Calculated properties

amorphous 2:1:3 indium-gallium-zinc oxide, Zn atom (bonded to 4 O; 2.08 Å from the defect) at an O vacancy (charge 0; the missing O was bonded to 1 Ga and 2 Zn; nearest metals Ga at 1.4 Å, Zn at 1.5 Å, Zn at 2.1 Å, Zn at 3.1 Å and In at 3.5 Å) | r²SCAN (remark: not checked against measurements; a learned potential made the glass; with the core hole its sign may differ) | initial-state Zn 1s binding energy relative to the average for zinc in the defect-free film: 0.46 eV | Zn 1s binding energy shift without final-state effects, relative to the same atom in the absence of the defect: 0.66 eV
*CH<sub>3</sub>OH → *CH<sub>2</sub>OH + *H on Ru(0001) predosed with chlorine to 5.9 atoms nm⁻², 1.02 nm² cell | harmonic transition-state theory on RPBE//rev-vdW-DF2 | log10 of the forward rate coefficient in s⁻¹ at 200 °C: 2.2 | log10 of the forward rate coefficient in s⁻¹ at 300 °C: 3.9 | log10 of the forward rate coefficient in s⁻¹ at 400 °C: 5.2 | log10 of the reverse reaction rate per site in s⁻¹ at unit coverages and 300 °C: 7.9
melt-quenched amorphous InGaZnO<sub>4</sub> (quench rate 3 K/ps), O atom (bonded to 1 In, 1 Ga and 1 Zn; 3.29 Å from the defect) at an O vacancy (charge 0; the missing O was bonded to 1 In, 1 Ga and 1 Zn; nearest metals Ga at 1.6 Å, Zn at 1.6 Å, In at 1.9 Å, Ga at 3.5 Å and Ga at 3.6 Å) | r²SCAN (remark: such values missed their lab check; a learned potential made the glass) | ¹⁷O quadrupole coupling C_Q (eQV_zz/h): 5.02 MHz | η (EFG): 0.89
interstitial O near the interface of Al2O3 on cation-terminated In0.5Ga0.5As(001), 3.0 Å into the In0.5Ga0.5As from interface 2, the lower cation-terminated (001) face of In0.5Ga0.5As against Al2O3, bonded to 1 As + 1 Ga at charge 0, bonded to 2 Al + 1 Ga at charge -2 | HSE06 (remark: one site in one model; one charge is only metastable; its depth differs with its charge; this method missed its lab check) | defect transition level (0/-2) above E<sub>V</sub> of In<sub>0.5</sub>Ga<sub>0.5</sub>As: 0.91 eV | E<sub>c</sub> − E(0/-2), In<sub>0.5</sub>Ga<sub>0.5</sub>As: -0.39 eV | 0/-2 trap level above the valence band edge of amorphous Al<sub>2</sub>O<sub>3</sub>: 2.82 eV | depth of the (0/-2) defect level below the conduction band edge of amorphous Al<sub>2</sub>O<sub>3</sub>: 2.62 eV
individual Ge atom on the (110) surface of Al | transition-state theory on r2SCAN+rVV10 (remark: this method missed its lab check on barriers; the search for paths was incomplete; a saddle lies slightly off the traced path) | surface-diffusion hop rate per path, lowest-barrier direction, 25 °C: 0.59 s⁻¹ | surface-diffusion hop rate per path, lowest-barrier direction, 100 °C: 200 s⁻¹ | surface-diffusion hop rate per path, lowest-barrier direction, 250 °C: 150000 s⁻¹ | surface-diffusion hop rate per path, lowest-barrier direction, 400 °C: 6.2e+06 s⁻¹
gaseous AlMe3(OH2), name: aquatrimethylaluminium | binary-encounter-Bethe (BEB) theory on G0W0 levels//ωB97X-D3(BJ) (remark: not checked against measurements) | Maxwellian-averaged ionization rate coefficient at an electron temperature of 2 eV: 4.7e-16 m³/s | Maxwellian-averaged ionization rate coefficient at an electron temperature of 3 eV: 3.7e-15 m³/s | Maxwellian-averaged ionization rate coefficient at an electron temperature of 5 eV: 2.4e-14 m³/s | Maxwellian-averaged ionization rate coefficient at an electron temperature of 10 eV: 1.2e-13 m³/s
gaseous Y(OEt)3, name: triethoxoyttrium | G0W0@ωB97X-D3(BJ)//ωB97X-D3(BJ) (remark: not checked against measurements) | E<sub>B</sub> of occupied level 1 (numbered from the HOMO, degenerate levels grouped): 9.6 eV | E<sub>B</sub> of occupied level 2 (numbered from the HOMO, degenerate levels grouped): 9.9 eV | E<sub>B</sub> of occupied level 3 (numbered from the HOMO, degenerate levels grouped): 13.0 eV | E<sub>B</sub> of occupied level 4 (numbered from the HOMO, degenerate levels grouped): 13.2 eV | E<sub>B</sub> of occupied level 5 (numbered from the HOMO, degenerate levels grouped): 13.7 eV | E<sub>B</sub> of occupied level 6 (numbered from the HOMO, degenerate levels grouped): 13.9 eV
bare W(110), ordered monolayer of the phosphonic acid C11H23O3P (R-PO(OH)2 → RPO3H* + ½ H2, R = undec-10-enyl), 4.04 molecules per nm², 2 per cell | rev-vdW-DF2 (remark: this kind of calculation missed its lab check; such changes were mostly too negative) | work function difference (coated minus uncoated): -2.64 eV
hydroxylated m-ZrO<sub>2</sub>(001) with 7.5 bridging OH per nm², reaction O-Zr(NMe2)3* + H2O → O-Zr(NMe2)2(OH)* + HNMe2 (co-reactant's ligand exchange; following O-H* + Zr(NMe2)4 → O-Zr(NMe2)3* + HNMe2; the grafted Zr is bonded to two O and one OH of the surface), 1.07 nm² cell | r2SCAN+rVV10 | ZPVE correction to ΔE‡ referenced to the adsorbed reactants: -0.06 eV | zero-point energy of the transition state relative to that of the isolated reactants: 0.05 eV | zero-point energy correction to the adsorption energy before reaction: 0.10 eV | ZPE correction to the reaction energy from separated reactants to separated products: 0.06 eV
β-ZrF<sub>4</sub>(100) bearing one additional ZrF<sub>4</sub> unit, ligand transfer F* + SiCl4 → Cl* + SiFCl3, which hands Cl to the added Zr atom (originally bonded to 6 F; already with 2 Cl in place of as many F), 1.54 nm² cell | HSE06-D3(BJ)//r2SCAN+rVV10 (remark: not checked against measurements) | binding energy of the reactant on the surface before reaction (negative if bound): -0.59 eV | reaction energy before product desorption, relative to the separated reactants: -0.14 eV | ΔE<sub>r</sub> between separated reactants and separated products, surface in its lowest-lying structure found: -0.30 eV
amorphous 3:1:1 indium-gallium-zinc oxide, In atom (bonded to 5 O; to 6 O without the defect; 2.27 Å from the defect) at an O vacancy (charge +2; the missing O was bonded to 2 In and 1 Ga; nearest metals Ga at 2.1 Å, In at 2.2 Å, In at 2.3 Å, In at 3.1 Å and Zn at 3.4 Å) | HSE06 on r2SCAN geometries (remark: such values missed their lab check, which had only other elements; a learned potential made the glass) | quadrupole coupling constant C_Q of ¹¹⁵In: -208 MHz
transition state of the gas-phase ligand exchange CoCp2 + Al(CH3)3 → Co(CH3)Cp + Al(CH3)2Cp, doublet path, step 1 of 2 | ωB97X-D3(BJ) (remark: spin-contaminated) | d(Al–C) for the bond formed by the reaction: 2.38 angstrom | Al-C Mayer bond order (bond formed by the reaction): 0.38